Calculated properties

wurtzite Si0.5Ge0.5 (P6_3mc, hexagonal) by AM05 => ΔEf 0.04 eV atom⁻¹
WCrB8 (C2/m, monoclinic), biaxially strained by +2.4% in the (010) plane by DFT-PBEsol => computed band gap Eg 0.00 eV